DFT results

Within DFT (PBEsol), ZnAg2SiSe2Te2 in C2 is found to have a ⟨dNN⟩ (Ag site, 4-fold coordination) of 2.657 angstrom. Within HSE06 hybrid DFT, GaAlAg2Te4 in Pc is found to have a ⟨dNN⟩ (Ag site, 4-fold coordination) of 2.803 angstrom.